DFT results

formula  space group  system  theory  remark  result
cubic elemental tantalum (Ta)  No. 229  random substitution of tantalum by zirconium, 3.0 per 100 lattice sites  DFT-PBEsol  -  root-mean-square displacement of the atoms from their lattice sites 0.03 Å; largest principal strain against the perfect crystal at equal volume (in any cell, uncertain by up to 2 points) 0.4 %
a-GaZnO (Ga:Zn = 1:5)  -  Zn atom (bonded to 3 O; to 4 O without the defect; 3.58 Å from the defect) at an O vacancy holding one H (charge -1; as H on metal; the missing O was bonded to 1 Ga and 3 Zn; nearest metals Zn at 1.6 Å, Zn at 2.2 Å, Zn at 2.2 Å, Ga at 2.3 Å and Zn at 3.3 Å)  LAK on r2SCAN geometries  such values missed their lab check; a learned potential made the glass; it may ionize in a larger cell; metals trap two of the electrons, and in HSE06 such forms are almost never as stable as charge +1  quadrupole coupling C_Q of ⁶⁷Zn 19.3 MHz
splitting of AlH(CH2CHCH2)* into AlH* and CH2CHCH2* on the Ni2Al3(10-11) surface with aluminum as the outermost layer  -  -  rev-vdW-DF2  this method puts whole depositions too far uphill  reaction energy (each species adsorbed separately) -0.32 eV
wurtzite Al0.67Sc0.33N with Y on 16.7% of the cation sites  -  (0001) film at +3% biaxial strain, one quasi-random Al24Sc16Y8N48 cell, lowest unconstrained path found for polarization reversal in 48 formula units  DFT-PBEsol  not checked against measurements  switching barrier 18.0 meV per formula unit
La2Si2O7 (amorphous)  -  reaction La-O + NH3 → La-NH2 + H-O of one molecule with one La-O bond, at one 2.64 Å bond picked as typical, with the attacked La bonded to 8 O, and the leaving O to 1 Si and 3 La at angles of 94°, 98° and 113° to the bond  r2SCAN+rVV10  this method missed its lab check on reaction energies; a learned potential made the glass; other bonds change too; the search is unsure in glasses with a metal; the attacked bond doesn't fully break  reaction energy (from the free gas and the empty glass, negative if favourable) 1.05 eV
alpha-quartz germanium(IV) oxide  No. 152  Si_Ge–Si_Ge pair, charge 0, C1 symmetry, local vibrational mode: the 5th highest of 16  DFT-r2SCAN  its lab check passed, but had no case like this; may lie within the host's longitudinal optical band  isotope shift of the harmonic wavenumber (³⁰Si in place of ²⁸Si at both of the defect's Si) -6.6 cm-1
a single Rh adatom at a close-packed step of Ni(100)  -  -  r2SCAN+rVV10  this method missed its lab check on barriers  hopping barrier on the upper terrace 0.927 eV; hopping barrier along the step's foot 0.559 eV; barrier for descending the step by a hop, from its upper edge 1.518 eV; Ehrlich-Schwoebel barrier by a hop (descent saddle less terrace saddle) 0.693 eV; barrier for descending the step by exchange, from its upper edge 0.823 eV; Ehrlich-Schwoebel barrier by exchange (descent saddle less terrace saddle) -0.002 eV
bond scission in SiHCH3* yielding SiCH3* + H* on Si-terminated HfSi(210) (axes chosen so that b < c < a)  -  -  RPBE//rev-vdW-DF2  not checked against measurements  reaction energy (each species adsorbed separately) 0.64 eV